Simulation summary

amorphous AlOF model, ligand transfer F* + TiCl4 → Cl* + TiFCl3, which hands Cl to a top Al atom (originally bonded to 4 F and 2 O), lateral cell area of 1.39 nm² by RPBE//r2SCAN+rVV10 (remark: not checked against measurements; one site of one small amorphous model; the starting site has a lower form) -> adsorption energy of the unreacted molecule (negative = exothermic) -0.09 eV, reaction energy to the adsorbed products, referenced to the separated reactants, excluding desorption 1.07 eV, energy of the separated products relative to the separated reactants, in the most stable surface configuration found 0.18 eV
alpha-quartz silicon dioxide, Cu interstitial, charge +2, spin 1/2, about C1 symmetry, nucleus: O with 2 Si at 1.65 to 1.67 Å and 1 Cu at 2.23 Å, 2.23 Å from the atom with the most spin by DFT-HSE06 -> a_iso(¹⁷O) -22.7 MHz, anisotropic ¹⁷O hyperfine coupling constant b (A∥ = a + 2b) -7.34 MHz, local spin population from Voronoi analysis 0.036 electrons, local s-channel spin population (PAW-sphere projection) 0.003 electrons, site-projected net spin of p character (PAW sphere) 0.033 electrons
amorphous InGaZnO4 of low density (5.53 g/cm³), O atom (bonded to 1 In, 2 Ga and 1 Zn at 1.87 to 2.36 Å), defect-free, quenched sample 8 by DFT-r2SCAN (remark: such values missed their lab check; a learned potential made the glass) -> C_Q(¹⁷O) -1.20 MHz, electric-field-gradient (EFG) asymmetry η 0.36
[Ag(C3H2O4)(H2O)2]⁻ in aqueous solution, roughly seesaw, singlet, ligand bound by 2 carboxyl O; ligand, in any protonation state: malonate by B3LYP-D4/C-PCM with no outer waters -> largest harmonic vibrational wave number ν̃ 3826 cm⁻¹
tetragonal diplatinum silicide (Pt2Si) in I4/mmm, Pt vacancy defect by RPBE + dilute-defect thermodynamics with r2SCAN vibrations (remark: the same calculation in r2SCAN missed its lab check on diffusion in compounds) -> log10 of the equilibrium defect site fraction (per lattice site) at 400 °C, on-stoichiometry -8.1, log10 of the equilibrium defect concentration per lattice site at 400 °C with 0.2 at.% excess Pt -11.1, log10 of the equilibrium defect concentration per lattice site at 400 °C with 0.2 at.% excess Si -2.8
Al-doped tetragonal (P42/nmc) HfO2 with Al on 6.25% of cation sites and compensating vacancies on 1.56% of O sites, unstressed, disorder represented by a single Hf30Al2O63 quasirandom cell by r2SCAN+rVV10 (remark: the tetragonal cell is distorted, and is tetragonal only on average) -> volume per cation site 32.91 Å^3
SiF4(ads) on the mixed Mo–Si termination of tetragonal MoSi2(110) by rev-vdW-DF2 -> maximum F-Si bond length within the adsorbate 1.59 Å
free-standing ZrO2 slab (parent phase: polar orthorhombic Pca21, orientation: (110), cation layers: 8), 2 × 1 surface unit cell, both faces bare, polar direction [001] by PBEsol on r2SCAN+rVV10 geometries (remark: not checked against measurements) -> E_surf (mean of both faces) 1.53 J m-2, energy difference E − Em (m: bulk monoclinic P21/c phase) 494.9 meV per cation, parent-crystal ΔE vs. bulk monoclinic (P21/c) 52.3 meV per cation, absolute difference in E_vac between the top and bottom surfaces 0.01 eV
amorphous ternary oxide containing indium and zinc in a mole ratio of 1 to 2, Zn atom (neighbours O at 1.93, 1.97 and 1.99 Å; H at 1.60 Å; nearest metal In at 2.82 Å; 1.6 Å from the defect) at interstitial H (charge -1; as H on metal; nearest metals Zn at 1.6 Å, In at 2.0 Å, Zn at 2.3 Å, Zn at 2.8 Å and In at 3.3 Å) by r2SCAN ΔSCF (remark: not checked against measurements; a learned potential made the glass; usually not the lowest form at this charge; without the cell's charged background, about 0.2 eV higher per unit of positive charge) -> zinc 2p core-level binding energy minus its mean value in the film without defects 0.02 eV
amorphous multicomponent oxide with In, Ga and Zn cations in a mole ratio of 2:1:2, O vacancy (charge +1; the missing O was bonded to 2 In and 1 Ga; nearest metals In at 1.7 Å, In at 2.1 Å, Ga at 2.1 Å, Ga at 3.2 Å and Zn at 3.4 Å) by HSE06 on r2SCAN geometries (remark: not checked against measurements; a learned potential made the glass; it may ionize in a larger cell; this form is never the stable one in HSE06) -> rms EPR linewidth ΔB_rms (whole pattern, In, Ga and H hyperfine structure) 287.6 mT, standard deviation of the full EPR spectrum due to In, Ga and H hyperfine splittings excluding the largest-contributing nucleus 85.4 mT, spin delocalization (participation ratio, fraction of the ~160-atom cell) 0.052
ZrCp(NMe2)3 adsorbed on bare Ir(111), coverage 0.98 per nm², intact by rev-vdW-DF2 (remark: the same calculation in r2SCAN+rVV10 missed its lab check; at best metastable, as a reacted form is lower in r2SCAN+rVV10) -> adsorption energy, negative when adsorption is favourable -2.78 eV
[Pt(C2H3O2)(H2O)3]+ in water, square planar, singlet, ligand bound by 1 carboxyl O; ligand, in any protonation state: acetate by ωB97M-V/SMD//B3LYP-D4 with 12 explicit outer waters -> Σq_IAO(outer H2O) 0.42 e